First-principles data

## erbium-doped Hf$_{0.5}$Zr$_{0.5}$O$_{2}$ in the polar Pca2_1 phase, Er on 12.5% of cation sites with compensating V_O on 3.12% of O sites, zero external stress, single Hf$_{14}$Zr$_{14}$Er$_{4}$O$_{62}$ SQS cell, concerted ferroelectric switching by O migration across the cation layers via Pbcm
DFT (r2SCAN) results
remark: not checked against measurements
transition-state energy for polarization switching, relative to the initial polar state: 176.0 meV per formula unit
energy of the switched state relative to the initial state, with the dopant sites unchanged: 21.4 meV per formula unit
half of the polarisation reversal 2P_s along the c-axis: 70.7 μC/cm2

## magnesium-doped HfO$_{2}$ in the polar Pca2_1 phase, Mg on 3.12% of cation sites with compensating V_O on 1.56% of O sites, (001) film, equibiaxial strain 0%, one SQS realization (Hf$_{31}$MgO$_{63}$), lowest unconstrained path found for polarization switching in 32 f.u.
r²SCAN+rVV10 results
remark: not checked against measurements; the path passes a structure below both polar states
transition-state energy for polarization switching, relative to the initial polar state: 33.5 meV per formula unit

## polar orthorhombic (Pca21) ZrO2 with Zn on 6.25% of the cation sites and compensating vacancies on 3.12% of the O sites, stress-free, one quasi-random Zr30Zn2O62 cell, uniform polarization reversal with oxygen crossing the cation planes, through Pbcm
HSE06 on r²SCAN+rVV10 geometries results
remark: not checked against measurements; includes an atom's hop to another site
transition-state energy for polarization switching, relative to the initial polar state: 159.0 meV per formula unit

## wurtzite AlN containing 16.7 at.% boron relative to total cations, (0001) film, equibiaxial strain 0%, one SQS realization (Al$_{40}$B$_{8}$N$_{48}$), lowest unconstrained path found for polarization switching in 48 f.u.
DFT (LDA) results
remark: not checked against measurements
transition-state energy for polarization switching, relative to the initial polar state: 83.3 meV per formula unit

## polar orthorhombic (Pca21) Hf0.5Zr0.5O2 with La on 6.25% of the cation sites and compensating vacancies on 1.56% of the O sites, (001) film at -1% biaxial strain, one quasi-random Hf15Zr15La2O63 cell, uniform polarization reversal through the tetragonal structure
r²SCAN+rVV10 results
remark: not checked against measurements; the tetragonal structure is distorted
transition-state energy for polarization switching, relative to the initial polar state: 62.2 meV per formula unit
energy of the switched state relative to the initial state, with the dopant sites unchanged: 45.3 meV per formula unit
half of the polarisation reversal 2P_s along the c-axis: 49.2 μC/cm2

## Pca2₁ ZrO$_{2}$, (001) film, biaxial strain ε = -1%, uniform switching, oxygen passing through the cation planes via the Pbcm structure
DFT-PBEsol results
remark: not checked against measurements
transition-state energy for polarization switching, relative to the initial polar state: 135.0 meV per formula unit
half of the polarisation reversal 2P_s along the c-axis: 65.4 μC/cm2

## polar orthorhombic (Pca21) ZrO2 with La on 6.25% of the cation sites and compensating vacancies on 1.56% of the O sites, with the dopants filling adjacent cation planes in turn, normal to the polar phase's b axis, stress-free, Zr30La2O63 cell, lowest unconstrained path found for polarization reversal in 32 formula units
DFT-PBEsol results
remark: not checked against measurements
transition-state energy for polarization switching, relative to the initial polar state: 29.4 meV per formula unit

## wurtzite Al$_{0.67}$Sc$_{0.33}$N containing 16.7 at.% gallium relative to total cations, (0001) film, equibiaxial strain +1%, one SQS realization (Al$_{24}$Sc$_{16}$Ga$_{8}$N$_{48}$), lowest unconstrained path found for polarization switching in 48 f.u.
r²SCAN+rVV10 results
remark: not checked against measurements
transition-state energy for polarization switching, relative to the initial polar state: 69.0 meV per formula unit

## ytterbium-doped ZrO$_{2}$ in the polar Pca2_1 phase, Yb on 12.5% of cation sites with compensating V_O on 3.12% of O sites, stress-free, single Zr$_{28}$Yb$_{4}$O$_{62}$ special quasirandom structure, lowest-barrier path found without constraints for polarization reversal in 32 formula units
r²SCAN+rVV10 results
remark: not checked against measurements
transition-state energy for polarization switching, relative to the initial polar state: 4.2 meV per formula unit

## wurtzite GaN containing 25 at.% scandium relative to total cations, (0001) epitaxial film, biaxial strain of -2%, alloy modelled by one Ga$_{36}$Sc$_{12}$N$_{48}$ SQS, spatially uniform P reversal passing through hexagonal BN-like layers
DFT-PBEsol results
remark: not checked against measurements
transition-state energy for polarization switching, relative to the initial polar state: 482.2 meV per formula unit
energy of the switched state relative to the initial state, with the dopant sites unchanged: 1.3 meV per formula unit

## polar orthorhombic (Pca21) ZrO2 with Sc on 6.25% of the cation sites and compensating vacancies on 1.56% of the O sites, (111) film at 0% biaxial strain, one quasi-random Zr30Sc2O63 cell, uniform polarization reversal with oxygen crossing the cation planes, through Pbcm
r²SCAN+rVV10 results
remark: not checked against measurements
transition-state energy for polarization switching, relative to the initial polar state: 135.1 meV per formula unit
energy of the switched state relative to the initial state, with the dopant sites unchanged: 1.5 meV per formula unit
half of the polarisation reversal 2P_s along the c-axis: 66.3 μC/cm2
spontaneous polarization in the film thickness direction: 38.6 μC/cm2

## polar orthorhombic (Pca21) Hf0.5Zr0.5O2 with Y on 12.5% of the cation sites and Nb on 12.5% of the cation sites, stress-free, one quasi-random Hf12Zr12Y4Nb4O64 cell, uniform polarization reversal with the polar and spacer layers swapping roles
DFT-PBEsol results
remark: not checked against measurements; another path to the same state is lower
transition-state energy for polarization switching, relative to the initial polar state: 73.8 meV per formula unit

## wurtzite AlN containing 4.17 at.% yttrium relative to total cations, stress-free, single Al$_{46}$Y$_{2}$N$_{48}$ special quasirandom structure, lowest-barrier path found without constraints for polarization reversal in 48 formula units
DFT (r2SCAN) results
remark: not checked against measurements
transition-state energy for polarization switching, relative to the initial polar state: 79.7 meV per formula unit

## wurtzite GaN with Zn on 25% of the cation sites and Hf on 25% of the cation sites, stress-free, one quasi-random Ga24Zn12Hf12N48 cell, uniform polarization reversal through the layered hexagonal structure
DFT (r2SCAN) results
remark: not checked against measurements
transition-state energy for polarization switching, relative to the initial polar state: 201.1 meV per formula unit
energy of the switched state relative to the initial state, with the dopant sites unchanged: -3.9 meV per formula unit
half of the polarisation reversal 2P_s along the c-axis: 116.0 μC/cm2

## wurtzite GaN containing 33.3 at.% scandium relative to total cations, (0001) epitaxial film, biaxial strain of -2%, alloy modelled by one Ga$_{32}$Sc$_{16}$N$_{48}$ SQS, spatially uniform P reversal passing through hexagonal BN-like layers
HSE06 on r²SCAN+rVV10 geometries results
remark: not checked against measurements
transition-state energy for polarization switching, relative to the initial polar state: 450.7 meV per formula unit

## Hf$_{0.5}$Zr$_{0.5}$O$_{2}$:(Ta,N) in the polar Pca2₁ phase, 6.25% cation-site Ta and 3.12% anion-site N, σ = 0, Hf$_{15}$Zr$_{15}$Ta$_{2}$O$_{62}$N$_{2}$ SQS (one configuration), homogeneous P reversal through P4_2/nmc
HSE06 on r²SCAN+rVV10 geometries results
remark: not checked against measurements
transition-state energy for polarization switching, relative to the initial polar state: 57.1 meV per formula unit

## wurtzite-structure ZnO containing 8.33 at.% lithium and 8.33 at.% gallium relative to total cations, stress-free, single Zn$_{40}$Li$_{4}$Ga$_{4}$O$_{48}$ special quasirandom structure, lowest-barrier path found without constraints for polarization reversal in 48 formula units
HSE06 on r²SCAN+rVV10 geometries results
remark: not checked against measurements
transition-state energy for polarization switching, relative to the initial polar state: 42.3 meV per formula unit

## polar orthorhombic (Pca21) Hf0.5Zr0.5O2 with Sc on 6.25% of the cation sites and compensating vacancies on 1.56% of the O sites, (001) film at +2% biaxial strain, one quasi-random Hf15Zr15Sc2O63 cell, uniform polarization reversal through the tetragonal structure
HSE06 on r²SCAN+rVV10 geometries results
remark: not checked against measurements; the tetragonal structure is distorted
transition-state energy for polarization switching, relative to the initial polar state: 25.3 meV per formula unit

## orthorhombic Pca2₁ ZrO$_{2}$ with Ge on 12.5% of cation sites, the dopants ordered in consecutive neighbouring cation planes perpendicular to the polar phase's a axis, free of stress, Zr$_{28}$Ge$_{4}$O$_{64}$ per cell, coherent 180° polarization switching through the tetragonal (t) phase
DFT (r2SCAN) results
remark: not checked against measurements
transition-state energy for polarization switching, relative to the initial polar state: 46.3 meV per formula unit
energy of the switched state relative to the initial state, with the dopant sites unchanged: 1.2 meV per formula unit
half of the polarisation reversal 2P_s along the c-axis: 35.0 μC/cm2

## polar orthorhombic (Pca21) ZrO2 with Ce on 6.25% of the cation sites, with the dopants filling adjacent cation planes in turn, normal to the polar phase's c axis, stress-free, Zr30Ce2O64 cell, uniform polarization reversal with the polar and spacer layers swapping roles
HSE06 on r²SCAN+rVV10 geometries results
remark: not checked against measurements
transition-state energy for polarization switching, relative to the initial polar state: 29.4 meV per formula unit

## wurtzite-structure AlN containing 12.5 at.% magnesium and 4.17 at.% molybdenum relative to total cations, stress-free, single Al$_{40}$Mg$_{6}$Mo$_{2}$N$_{48}$ special quasirandom structure, collective polarization reversal through the hexagonal-BN-like intermediate
DFT (r2SCAN) results
remark: not checked against measurements
transition-state energy for polarization switching, relative to the initial polar state: 145.3 meV per formula unit
energy of the switched state relative to the initial state, with the dopant sites unchanged: 2.2 meV per formula unit
half of the polarisation reversal 2P_s along the c-axis: 126.1 μC/cm2

## wurtzite GaN with Ge on 18.8% of the cation sites and compensating vacancies on 6.25% of the cation sites, stress-free, one quasi-random Ga36Ge9N48 cell, uniform polarization reversal through the layered hexagonal structure
HSE06 on r²SCAN+rVV10 geometries results
remark: not checked against measurements
transition-state energy for polarization switching, relative to the initial polar state: 399.9 meV per formula unit

## wurtzite GaN with Zn on 4.17% of the cation sites and O on 4.17% of the anion sites, stress-free, one quasi-random Ga46Zn2N46O2 cell, lowest unconstrained path found for polarization reversal in 48 formula units
r²SCAN+rVV10 results
remark: not checked against measurements
transition-state energy for polarization switching, relative to the initial polar state: 117.9 meV per formula unit

## Y- and Ta-codoped o-ZrO$_{2}$ (Pca2₁), Y at 6.25% and Ta at 6.25% of the cation sublattice, (001) film, equibiaxial strain 0%, one SQS realization (Zr$_{28}$Y$_{2}$Ta$_{2}$O$_{64}$), lowest unconstrained path found for polarization switching in 32 f.u.
r²SCAN+rVV10 results
remark: not checked against measurements; its saddle is one of uniform reversal
transition-state energy for polarization switching, relative to the initial polar state: 32.3 meV per formula unit

## Hf$_{0.5}$Zr$_{0.5}$O$_{2}$:(Ga,F) in the polar Pca2₁ phase, 6.25% cation-site Ga and 3.12% anion-site F, stress-free, single Hf$_{15}$Zr$_{15}$Ga$_{2}$O$_{62}$F$_{2}$ special quasirandom structure, lowest-barrier path found without constraints for polarization reversal in 32 formula units
DFT-PBEsol results
remark: not checked against measurements
transition-state energy for polarization switching, relative to the initial polar state: 42.9 meV per formula unit

## wurtzite AlN with Mg on 8.33% of the cation sites and Ti on 8.33% of the cation sites, stress-free, one quasi-random Al40Mg4Ti4N48 cell, lowest unconstrained path found for polarization reversal in 48 formula units
DFT (r2SCAN) results
remark: not checked against measurements
transition-state energy for polarization switching, relative to the initial polar state: 76.0 meV per formula unit

## polar orthorhombic (Pca21) Hf0.25Zr0.75O2 with Ce on 6.25% of the cation sites, stress-free, one quasi-random Zr23Hf7Ce2O64 cell, uniform polarization reversal with the polar and spacer layers swapping roles
HSE06 on r²SCAN+rVV10 geometries results
remark: not checked against measurements; the band's highest image may be no saddle; may be too low, as this method's own top may lie elsewhere; another path to the same state is lower
transition-state energy for polarization switching, relative to the initial polar state: 33.1 meV per formula unit

## Y- and Nb-codoped o-HfO$_{2}$ (Pca2₁), Y at 6.25% and Nb at 6.25% of the cation sublattice, zero external stress, one special quasi-random Hf$_{28}$Y$_{2}$Nb$_{2}$O$_{64}$ cell, domain-wall-free switching with interchange of the spacer and polar layers
DFT-PBEsol results
remark: not checked against measurements; another path to the same state is lower
transition-state energy for polarization switching, relative to the initial polar state: 79.5 meV per formula unit

## polar orthorhombic (Pca21) HfO2 with Gd on 6.25% of the cation sites, Ti on 3.12% of the cation sites and compensating vacancies on 1.56% of the O sites, stress-free, one quasi-random Hf29Gd2TiO63 cell, lowest unconstrained path found for polarization reversal in 32 formula units
HSE06 on r²SCAN+rVV10 geometries results
remark: not checked against measurements
transition-state energy for polarization switching, relative to the initial polar state: 30.6 meV per formula unit

## polar o-phase of HfO$_{2}$ (Pca2_1) with Si substituting 3.12% of the cations and 1.56% of the O sites left vacant without charge compensation, σ = 0, Hf$_{31}$SiO$_{63}$ SQS (one configuration), homogeneous P reversal through P4_2/nmc
HSE06 on r²SCAN+rVV10 geometries results
remark: not checked against measurements
transition-state energy for polarization switching, relative to the initial polar state: 46.7 meV per formula unit

## wurtzite-structure AlN containing 16.7 at.% magnesium and 16.7 at.% zirconium relative to total cations, stress-free, single Al$_{32}$Mg$_{8}$Zr$_{8}$N$_{48}$ special quasirandom structure, lowest-barrier path found without constraints for polarization reversal in 48 formula units
DFT (r2SCAN) results
remark: not checked against measurements
transition-state energy for polarization switching, relative to the initial polar state: 57.7 meV per formula unit

## polar orthorhombic (Pca21) ZrO2 with Zn on 9.38% of the cation sites and compensating vacancies on 4.69% of the O sites, stress-free, one quasi-random Zr29Zn3O61 cell, lowest unconstrained path found for polarization reversal in 32 formula units
DFT (r2SCAN) results
remark: not checked against measurements
transition-state energy for polarization switching, relative to the initial polar state: 47.8 meV per formula unit